According to PBE, trigonal ZnMgSe2 (P3m1) has a lowest zone-centre optic mode frequency (negative when imaginary) of 37.63 cm^-1.
According to SevenNet-0 (machine-learned potential), bct Si (I4/mmm) has a lowest zone-centre optic mode frequency (negative when imaginary) of 186.3 cm^-1.
At the PET-OMat-S (machine-learned potential) level, tetragonal ZnLiAgS2 (I-4m2) shows a lowest zone-centre optic mode frequency (negative when imaginary) of -60.98 cm^-1.
According to r²SCAN, monoclinic GeSi3 (P2/m) has a lowest zone-centre optic mode frequency (negative when imaginary) of 80.97 cm^-1.
At the MACE-MPA-0 (machine-learned potential) level, monoclinic Ir2Pt2GeSi3 (Pm) shows a lowest zone-centre optic mode frequency (negative when imaginary) of 55.46 cm^-1.
According to PBE, WCoSi4 (P4/mmm) has a lowest zone-centre optic mode frequency (negative when imaginary) of 154.3 cm^-1.
According to PET-MAD-S 1.6 (machine-learned potential), rhombohedral Al2NP (R3m) has a lowest zone-centre optic mode frequency (negative when imaginary) of 165.7 cm^-1.
According to PBEsol, trigonal Cu2ClBr (P3m1) has a lowest zone-centre optic mode frequency (negative when imaginary) of 32.03 cm^-1.
At the r²SCAN level, tetragonal Ti2N2O (I4/mmm) shows a lowest zone-centre optic mode frequency (negative when imaginary) of 209.8 cm^-1.
At the MACE-MPA-0 (machine-learned potential) level, rhombohedral MoVN2 (R-3m) shows a lowest zone-centre optic mode frequency (negative when imaginary) of -123.2 cm^-1.
According to PBE, orthorhombic NbKO3 (initial symmetry Pm) has a lowest zone-centre optic mode frequency (negative when imaginary) of 35.42 cm^-1, a ⟨ε∞⟩ of 5.136 and a static refractive index n(0) averaged over directions of 2.266. Experimentally, it has an electronic permittivity of 4.5 (single crystal, at 1060 nm, square of refractive index at 1.06 um) and a refractive index of 2.3.
According to PBE+D3(BJ), monoclinic P4SeS5 (Cm) (2 GPa) (remark: doubtful) has a lowest zone-centre optic mode frequency (negative when imaginary) of 76.91 cm^-1.